Calculated properties

At the PBEsol on HSE06 geometries level, a C vacancy (charge -2; 1.3 Å into the 4H-SiC from the interface at the Si face (0001) of 4H-SiC; nearest its centre are Si at 1.1 Å, Si at 1.9 Å and Si at 1.9 Å) in a stack of SiO2 on the polar planes of SiC (4H polytype) (remark: atoms' shifts narrowly missed their lab check; one small model of the interface) shows an initial-state O 1s BE with the defect minus that without it, for one atom 3.0 Å from the defect center of -1.14 eV, an initial-state C 1s BE shift due to the defect for the atom with the lower of 2 distinct values 3.1 Å from its center of -1.29 eV, a change in C 1s binding energy on introducing the defect (initial-state model, single atom, higher in value of 2 kinds of site 3.1 Å from the defect centre) of -0.69 eV, a mean defect-induced chemical shift of the carbon 1s binding energy (initial state, 2 atoms, lower-valued of 2 environments at 3.2 Å from the defect centre) of -1.12 eV, a mean defect-induced chemical shift of the carbon 1s binding energy (initial state, 2 atoms, higher-valued of 2 environments at 3.2 Å from the defect centre) of -1.01 eV and an initial-state O 1s BE with the defect minus that without it, for one atom 3.4 Å from the defect center of -1.20 eV.
At the PBEsol on HSE06 geometries level, an O vacancy (charge +2; 0.7 Å into the monoclinic HfO2 from the interface; nearest its centre are O at 2.1 Å, Hf at 2.1 Å and Hf at 2.2 Å) in a stack of m-HfO2(001)/a-SiO2 heterostructure (remark: atoms' shifts narrowly missed their lab check; one small model of the interface) shows a defect-induced O 1s XPS binding energy shift in the initial-state approximation for an atom located 2.6 Å from the center of the defect, ranked 2nd of the 3 types there in descending order of value of 0.83 eV, a defect-induced O 1s XPS binding energy shift in the initial-state approximation for the one atom of the highest-valued of 3 types located 2.6 Å from the center of the defect of 0.97 eV, an initial-state O 1s BE with the defect minus that without it, for one atom 2.9 Å from the defect center of 0.61 eV, an initial-state Si 2p BE shift due to the defect for the atom with the lower of 2 distinct values 2.9 Å from its center of 0.59 eV, a change in Si 2p binding energy on introducing the defect (initial-state model, single atom, higher in value of 2 kinds of site 2.9 Å from the defect centre) of 0.90 eV and an initial-state O 1s BE with the defect minus that without it, for one atom 3.0 Å from the defect center of 0.50 eV.
At the PBEsol on HSE06 geometries level, Sn on Ga's site with added F (charge 0; 5.0 Å into the amorphous InGaZnO4 from the interface; nearest its centre are F at 1.0 Å, Sn at 1.0 Å and O at 2.0 Å) in a stack of SiO2 on InGaZnO4 (both amorphous, model 2) (remark: atoms' shifts narrowly missed their lab check; one small model of the interface) shows an initial-state O 1s BE shift due to the defect for the atom with the lower of 2 distinct values 2.0 Å from its center of 0.20 eV, a change in O 1s binding energy on introducing the defect (initial-state model, single atom, higher in value of 2 kinds of site 2.0 Å from the defect centre) of 0.27 eV, an initial-state O 1s BE with the defect minus that without it, for one atom 2.2 Å from the defect center of 0.15 eV, an initial-state Ga 2p BE with the defect minus that without it, for one atom 2.7 Å from the defect center of 0.19 eV, an initial-state O 1s BE with the defect minus that without it, for one atom 2.8 Å from the defect center of 0.19 eV and an initial-state Ga 2p BE with the defect minus that without it, for one atom 2.9 Å from the defect center of -0.04 eV.
According to PBEsol on HSE06 geometries, a Ge dangling bond (backed by two Si and one Ge) (charge 0; spin moment 1 μB; 0.9 Å into the Si0.5Ge0.5 from the interface; nearest its centre are Ge at 0.0 Å, Si at 2.4 Å and Si at 2.4 Å) in a stack of SiO2 on fully relaxed (001) Si0.5Ge0.5 (remark: atoms' shifts narrowly missed their lab check; one small model of the interface; the alloy is an ordered stand-in) has an initial-state O 1s BE with the defect minus that without it, for one atom 3.6 Å from the defect center of -0.01 eV, an initial-state Si 2p BE with the defect minus that without it, for one atom 3.7 Å from the defect center of 0.00 eV, an initial-state Ge 2p BE with the defect minus that without it, for one atom 3.9 Å from the defect center of -0.01 eV, a defect-induced ΔE_B(Si 2p) (initial state, averaged over 2 atoms 3.9 Å from the defect center) of 0.00 eV, an initial-state Si 2p BE with the defect minus that without it, for one atom 4.0 Å from the defect center of 0.01 eV and an initial-state Ge 2p BE with the defect minus that without it, for one atom 4.0 Å from the defect center of 0.01 eV.
At the PBEsol on HSE06 geometries level, a Si dangling bond (backed by two Si and one Ge) with added F (charge 0; 0.2 Å into the amorphous SiO2 from the Si0.5Ge0.5/SiO2 interface at the channel's upper face; nearest its centre are F at 0.8 Å, Si at 0.8 Å and Si at 2.8 Å) in a stack of HfO2/SiO2 gate stack on Si0.5Ge0.5(001) biaxially strained to Si (remark: atoms' shifts narrowly missed their lab check; one small model of the interface; the alloy is an ordered stand-in) shows an initial-state O 1s BE with the defect minus that without it, for one atom 4.1 Å from the defect center of 0.00 eV, an initial-state Ge 2p BE with the defect minus that without it, for one atom 4.2 Å from the defect center of 0.04 eV, a defect-induced ΔE_B(O 1s) (initial state, averaged over 2 atoms 4.2 Å from the defect center) of -0.05 eV, an initial-state Si 2p BE with the defect minus that without it, for one atom 4.3 Å from the defect center of 0.03 eV, an initial-state O 1s BE with the defect minus that without it, for one atom 4.3 Å from the defect center of -0.02 eV and an initial-state Ge 2p BE with the defect minus that without it, for one atom 4.3 Å from the defect center of 0.02 eV.
At the PBEsol on HSE06 geometries level, interstitial O (charge +1; spin moment 1 μB; 0.6 Å into the amorphous Si3N4 from the interface; nearest its centre are O at 0.0 Å, Si at 1.6 Å and Si at 1.6 Å) in a stack of SiO2/Si3N4 stack (remark: atoms' shifts narrowly missed their lab check; one small model of the interface) shows an initial-state O 1s BE with the defect minus that without it, for one atom 3.7 Å from the defect center of 0.24 eV and an initial-state Si 2p BE with the defect minus that without it, for one atom 3.9 Å from the defect center of 0.31 eV.
At the PBEsol on HSE06 geometries level, an O vacancy (charge -2; 0.5 Å into the amorphous HfO2 from the interface; nearest its centre are Al at 1.7 Å, Hf at 1.8 Å and Hf at 2.3 Å) in a stack of amorphous HfO2/amorphous Al2O3 heterostructure (remark: atoms' shifts narrowly missed their lab check; one small model of the interface; includes a wider rearrangement of the stack) shows an initial-state O 1s BE with the defect minus that without it, for one atom 3.5 Å from the defect center of -0.19 eV, an initial-state O 1s BE shift due to the defect for the atom with the lower of 2 distinct values 3.7 Å from its center of -0.18 eV, a change in O 1s binding energy on introducing the defect (initial-state model, single atom, higher in value of 2 kinds of site 3.7 Å from the defect centre) of -0.11 eV, an initial-state O 1s BE with the defect minus that without it, for one atom 3.8 Å from the defect center of -0.45 eV and an initial-state Hf 4f BE with the defect minus that without it, for one atom 3.9 Å from the defect center of -0.21 eV.
At the PBEsol on HSE06 geometries level, P on Si's site with added H (charge 0; 1.9 Å into the Si0.75Ge0.25 from the Si0.75Ge0.25/SiO2 interface at the channel's upper face; nearest its centre are P at 1.3 Å, H at 1.3 Å and Si at 1.5 Å) in a stack of HfO2/SiO2 gate stack on Si0.75Ge0.25(001) biaxially strained to Si (remark: atoms' shifts narrowly missed their lab check; one small model of the interface; the alloy is an ordered stand-in) shows an initial-state O 1s BE with the defect minus that without it, for one atom 4.1 Å from the defect center of -0.08 eV, an initial-state O 1s BE with the defect minus that without it, for one atom 4.2 Å from the defect center of 0.05 eV, an initial-state Si 2p BE with the defect minus that without it, for one atom 4.7 Å from the defect center of -0.03 eV and an initial-state Si 2p BE with the defect minus that without it, for one atom 4.8 Å from the defect center of -0.03 eV.
According to PBEsol on HSE06 geometries, an O vacancy with added 2 H (charge +2; 0.6 Å into the amorphous Al2O3 from the interface; nearest its centre are H at 0.8 Å, H at 1.5 Å and Al at 2.1 Å) in a stack of a-Al2O3/β-Ga2O3(-201) (remark: atoms' shifts narrowly missed their lab check; one small model of the interface; the glass has partly ordered; atoms move off their sites) has an initial-state O 1s BE with the defect minus that without it, for one atom 4.2 Å from the defect center of 0.41 eV.
At the PBEsol on HSE06 geometries level, a Ga vacancy with added H (charge -2; 1.6 Å into the amorphous InGa3Zn2O8 from the interface; nearest its centre are O at 1.0 Å, Zn at 1.3 Å and H at 1.3 Å) in a stack of amorphous Al2O3/amorphous InGa3Zn2O8 heterostructure (remark: atoms' shifts narrowly missed their lab check; one small model of the interface; includes a wider rearrangement of the stack; atoms move off their sites) shows an initial-state O 1s BE with the defect minus that without it, for one atom 1.0 Å from the defect center of 0.03 eV, an initial-state Zn 2p BE with the defect minus that without it, for one atom 1.3 Å from the defect center of -1.36 eV, an initial-state O 1s BE with the defect minus that without it, for one atom 2.3 Å from the defect center of -1.06 eV, an initial-state O 1s BE with the defect minus that without it, for one atom 2.5 Å from the defect center of -1.50 eV, an initial-state O 1s BE with the defect minus that without it, for one atom 2.7 Å from the defect center of -0.86 eV and an initial-state Ga 2p BE with the defect minus that without it, for one atom 2.8 Å from the defect center of -0.18 eV.
According to PBEsol on HSE06 geometries, an O vacancy with added N (charge -1; 0.8 Å into the orthorhombic Hf0.5Zr0.5O2 from the interface; nearest its centre are N at 0.0 Å, Zr at 2.0 Å and Hf at 2.0 Å) in a stack of orthorhombic Hf0.5Zr0.5O2(100) film on an amorphous SiO2 substrate (remark: atoms' shifts narrowly missed their lab check; one small model of the interface; the alloy is an ordered stand-in) has an initial-state O 1s BE with the defect minus that without it, for one atom 2.8 Å from the defect center of -0.21 eV, an initial-state O 1s BE shift due to the defect for the atom with the lower of 2 distinct values 2.9 Å from its center of -0.26 eV, a change in O 1s binding energy on introducing the defect (initial-state model, single atom, higher in value of 2 kinds of site 2.9 Å from the defect centre) of -0.18 eV, an initial-state Si 2p BE with the defect minus that without it, for one atom 2.9 Å from the defect center of -0.22 eV, an initial-state O 1s BE shift due to the defect for the atom with the lower of 2 distinct values 3.0 Å from its center of -0.24 eV and a change in O 1s binding energy on introducing the defect (initial-state model, single atom, higher in value of 2 kinds of site 3.0 Å from the defect centre) of -0.12 eV.
At the PBEsol on HSE06 geometries level, an O vacancy with added 2 H (charge +2; 6.8 Å into the amorphous InGaZnO4 from the interface; nearest its centre are H at 0.5 Å, In at 1.8 Å and H at 1.9 Å) in a stack of amorphous Al2O3/amorphous InGaZnO4 heterostructure (remark: atoms' shifts narrowly missed their lab check; one small model of the interface; includes a wider rearrangement of the stack; atoms move off their sites) shows an initial-state O 1s BE with the defect minus that without it, for one atom 2.8 Å from the defect center of 0.61 eV, an initial-state O 1s BE shift due to the defect for the atom with the lower of 2 distinct values 3.1 Å from its center of 0.07 eV, a change in O 1s binding energy on introducing the defect (initial-state model, single atom, higher in value of 2 kinds of site 3.1 Å from the defect centre) of 1.09 eV, an initial-state O 1s BE with the defect minus that without it, for one atom 3.2 Å from the defect center of 0.47 eV, an initial-state O 1s BE with the defect minus that without it, for one atom 3.5 Å from the defect center of -0.12 eV and an initial-state Zn 2p BE with the defect minus that without it, for one atom 3.6 Å from the defect center of 0.85 eV.
According to PBEsol on HSE06 geometries, an O vacancy (charge +2; 3.7 Å into the amorphous Al2O3 from the interface; nearest its centre are Al at 1.7 Å, O at 2.0 Å and O at 2.0 Å) in a stack of amorphous Al2O3/amorphous SiO2 heterostructure (remark: atoms' shifts narrowly missed their lab check; one small model of the interface; includes a wider rearrangement of the stack) has an initial-state O 1s BE shift due to the defect for the atom with the lower of 2 distinct values 2.7 Å from its center of 0.97 eV, a change in O 1s binding energy on introducing the defect (initial-state model, single atom, higher in value of 2 kinds of site 2.7 Å from the defect centre) of 1.28 eV, an initial-state O 1s BE with the defect minus that without it, for one atom 2.8 Å from the defect center of 0.94 eV, an initial-state Al 2p BE with the defect minus that without it, for one atom 2.8 Å from the defect center of 0.86 eV, an initial-state O 1s BE shift due to the defect for the atom with the lower of 2 distinct values 2.9 Å from its center of 0.48 eV and a change in O 1s binding energy on introducing the defect (initial-state model, single atom, higher in value of 2 kinds of site 2.9 Å from the defect centre) of 0.55 eV.
At the PBEsol on r2SCAN geometries level, an O vacancy (4.1 Å into the monoclinic HfO2(010) from the electrode's outer plane; nearest its centre are O at 0.5 Å, Hf at 1.9 Å and Hf at 2.2 Å) in a stack of monoclinic-phase HfO2(010) between two Pt(111) electrodes (remark: atoms' shifts narrowly missed their lab check; one small model of the interface; atoms move off their sites; the defect has rebonded away from its first site) shows an initial-state O 1s BE with the defect minus that without it, for one atom 3.4 Å from the defect center of 0.02 eV, an initial-state O 1s BE with the defect minus that without it, for one atom 3.5 Å from the defect center of 0.10 eV, an initial-state Hf 4f BE with the defect minus that without it, for one atom 3.5 Å from the defect center of 0.09 eV and an initial-state O 1s BE with the defect minus that without it, for one atom 3.6 Å from the defect center of 0.23 eV.
According to PBEsol on HSE06 geometries, interstitial O (charge 0; 1.0 Å into the amorphous HfO2 from the interface; nearest its centre are O at 0.0 Å, O at 1.4 Å and Zn at 2.1 Å) in a stack of amorphous HfO2/amorphous In3GaZn2O8 heterostructure (remark: atoms' shifts narrowly missed their lab check; one small model of the interface) has an initial-state O 1s BE with the defect minus that without it, for one atom 3.0 Å from the defect center of -0.11 eV, an initial-state O 1s BE shift due to the defect for the atom with the lower of 2 distinct values 3.1 Å from its center of -0.13 eV, a change in O 1s binding energy on introducing the defect (initial-state model, single atom, higher in value of 2 kinds of site 3.1 Å from the defect centre) of -0.05 eV, an initial-state O 1s BE shift due to the defect for the atom with the lower of 2 distinct values 3.2 Å from its center of 0.10 eV, a change in O 1s binding energy on introducing the defect (initial-state model, single atom, higher in value of 2 kinds of site 3.2 Å from the defect centre) of 0.17 eV and an initial-state O 1s BE with the defect minus that without it, for one atom 3.3 Å from the defect center of -0.04 eV.
At the PBEsol on HSE06 geometries level, an O vacancy with added N (charge +5; 0.3 Å into the amorphous InGa3Zn2O8 from the interface; nearest its centre are N at 0.0 Å, O at 1.2 Å and O at 1.3 Å) in a stack of amorphous HfO2 on amorphous InGa3Zn2O8 (remark: atoms' shifts narrowly missed their lab check; one small model of the interface; includes a wider rearrangement of the stack; atoms move off their sites) shows an initial-state O 1s BE with the defect minus that without it, for one atom 1.2 Å from the defect center of 4.01 eV, an initial-state O 1s BE with the defect minus that without it, for one atom 1.3 Å from the defect center of 3.42 eV, an initial-state Hf 4f BE with the defect minus that without it, for one atom 2.4 Å from the defect center of 0.76 eV, an initial-state O 1s BE with the defect minus that without it, for one atom 2.6 Å from the defect center of 0.94 eV, an initial-state O 1s BE with the defect minus that without it, for one atom 2.7 Å from the defect center of 0.71 eV and an initial-state In 3d BE with the defect minus that without it, for one atom 2.7 Å from the defect center of 0.78 eV.
At the PBEsol on HSE06 geometries level, an O dangling bond (backed by one Si) (charge -1; 5.4 Å into the amorphous SiO2 from the interface; nearest its centre are O at 0.0 Å, Si at 1.5 Å and O at 2.7 Å) in a stack of SiO2-on-Si(001) system compressed by 1.5% along both in-plane axes (remark: atoms' shifts narrowly missed their lab check; one small model of the interface) shows a change in O 1s binding energy on introducing the defect (initial-state model, single atom, higher in value of 2 kinds of site 3.2 Å from the defect centre) of -0.82 eV, an initial-state Si 2p BE with the defect minus that without it, for one atom 3.5 Å from the defect center of -0.99 eV, an initial-state Si 2p BE with the defect minus that without it, for one atom 3.6 Å from the defect center of -0.85 eV, a mean defect-induced chemical shift of the silicon 2p binding energy (initial state, 2 atoms, lower-valued of 2 environments at 3.7 Å from the defect centre) of -0.90 eV, a change in Si 2p binding energy on introducing the defect (initial-state model, single atom, higher in value of 2 kinds of site 3.7 Å from the defect centre) of -0.79 eV and an initial-state O 1s BE with the defect minus that without it, for one atom 3.7 Å from the defect center of -0.74 eV.
According to PBEsol on HSE06 geometries, interstitial H (charge +1; 1.2 Å into the amorphous Al2O3 from the interface at the Si face (0001) of 4H-SiC; nearest its centre are H at 0.0 Å, O at 1.0 Å and Si at 2.3 Å) in a stack of Al2O3 film on (0001)-oriented 4H-SiC (remark: atoms' shifts narrowly missed their lab check; one small model of the interface) has an initial-state O 1s BE with the defect minus that without it, for one atom 2.9 Å from the defect center of 0.13 eV, an initial-state C 1s BE with the defect minus that without it, for one atom 2.9 Å from the defect center of 0.42 eV, an initial-state Si 2p BE with the defect minus that without it, for one atom 3.0 Å from the defect center of 0.33 eV, an initial-state Al 2p BE with the defect minus that without it, for one atom 3.0 Å from the defect center of 0.19 eV, an initial-state O 1s BE with the defect minus that without it, for one atom 3.1 Å from the defect center of 0.26 eV and an initial-state C 1s BE with the defect minus that without it, for one atom 3.2 Å from the defect center of 0.51 eV.
At the PBEsol on HSE06 geometries level, an O vacancy (charge +2; 0.9 Å into the amorphous Al2O3 from the interface; nearest its centre are O at 1.7 Å, Zr at 2.5 Å and O at 2.7 Å) in a stack of amorphous ZrO2/amorphous Al2O3 heterostructure (remark: atoms' shifts narrowly missed their lab check; one small model of the interface; includes a wider rearrangement of the stack; atoms move off their sites) shows an initial-state O 1s core-level shift (CLS) in binding energy due to the defect for a single atom at 3.1 Å from its centre (3rd highest in value of 3 inequivalent sites there) of -0.36 eV, a defect-induced O 1s XPS binding energy shift in the initial-state approximation for an atom located 3.1 Å from the center of the defect, ranked 2nd of the 3 types there in descending order of value of 0.47 eV, a defect-induced O 1s XPS binding energy shift in the initial-state approximation for the one atom of the highest-valued of 3 types located 3.1 Å from the center of the defect of 0.81 eV, an initial-state Al 2p BE with the defect minus that without it, for one atom 3.1 Å from the defect center of 0.19 eV, an initial-state O 1s BE with the defect minus that without it, for one atom 3.2 Å from the defect center of 0.40 eV and an initial-state Zr 3d BE with the defect minus that without it, for one atom 3.2 Å from the defect center of 0.39 eV.
At the PBEsol on HSE06 geometries level, interstitial H (charge +1; 1.5 Å into the amorphous Al2O3 from the interface; nearest its centre are H at 0.0 Å, O at 1.0 Å and O at 1.8 Å) in a stack of Al2O3 film on the Si(001) substrate (remark: atoms' shifts narrowly missed their lab check; one small model of the interface) shows an initial-state O 1s BE with the defect minus that without it, for one atom 1.0 Å from the defect center of 3.20 eV, an initial-state O 1s BE with the defect minus that without it, for one atom 1.8 Å from the defect center of 1.01 eV, an initial-state Al 2p BE with the defect minus that without it, for one atom 2.3 Å from the defect center of 1.24 eV, an initial-state Al 2p BE with the defect minus that without it, for one atom 2.5 Å from the defect center of 1.41 eV, an initial-state O 1s BE with the defect minus that without it, for one atom 2.8 Å from the defect center of 0.55 eV and an initial-state Al 2p BE with the defect minus that without it, for one atom 2.8 Å from the defect center of 0.66 eV.
According to PBEsol on HSE06 geometries, an O vacancy (charge +2; 1.3 Å into the amorphous In2O3 from the interface; nearest its centre are In at 2.1 Å, O at 2.1 Å and O at 2.3 Å) in a stack of amorphous HfO2 on amorphous In2O3 (remark: atoms' shifts narrowly missed their lab check; one small model of the interface; includes a wider rearrangement of the stack) has an initial-state O 1s BE with the defect minus that without it, for one atom 3.2 Å from the defect center of 0.26 eV, an initial-state In 3d BE with the defect minus that without it, for one atom 3.3 Å from the defect center of 0.17 eV, an initial-state In 3d BE with the defect minus that without it, for one atom 3.6 Å from the defect center of 0.41 eV and an initial-state O 1s BE with the defect minus that without it, for one atom 3.7 Å from the defect center of 0.16 eV.
At the PBEsol on HSE06 geometries level, an O vacancy (charge +2; 0.9 Å into the amorphous SiO2 from the SiO2/HfO2 interface nearest the channel's upper face; nearest its centre are O at 2.4 Å, O at 2.4 Å and Si at 2.9 Å) in a stack of HfO2/SiO2 on a (001)-oriented silicon substrate (remark: atoms' shifts narrowly missed their lab check; one small model of the interface; includes a wider rearrangement of the stack; atoms move off their sites; a lower structure may be missing) shows an initial-state O 1s BE shift due to the defect for the atom with the lower of 2 distinct values 2.4 Å from its center of 0.41 eV, a change in O 1s binding energy on introducing the defect (initial-state model, single atom, higher in value of 2 kinds of site 2.4 Å from the defect centre) of 0.60 eV, an initial-state Si 2p BE with the defect minus that without it, for one atom 2.9 Å from the defect center of 0.44 eV, an initial-state O 1s BE shift due to the defect for the atom with the lower of 2 distinct values 2.9 Å from its center of 0.28 eV, a change in O 1s binding energy on introducing the defect (initial-state model, single atom, higher in value of 2 kinds of site 2.9 Å from the defect centre) of 0.36 eV and an initial-state O 1s BE with the defect minus that without it, for one atom 3.0 Å from the defect center of 0.24 eV.
According to PBEsol on HSE06 geometries, a Si vacancy (charge -1; spin moment 1 μB; 3.4 Å into the Si0.75Ge0.25 from the interface; nearest its centre are Si at 0.3 Å, Si at 2.1 Å and Si at 2.4 Å) in a stack of SiO2 on Si0.75Ge0.25(001) strained to Si (remark: atoms' shifts narrowly missed their lab check; one small model of the interface; the alloy is an ordered stand-in; atoms move off their sites; a bond of the stack has broken; the defect has rebonded away from its first site) has a change in O 1s binding energy on introducing the defect (initial-state model, single atom, higher in value of 2 kinds of site 3.8 Å from the defect centre) of -0.20 eV, an initial-state Si 2p BE with the defect minus that without it, for one atom 3.9 Å from the defect center of -0.30 eV and an initial-state Ge 2p BE with the defect minus that without it, for one atom 3.9 Å from the defect center of -0.31 eV.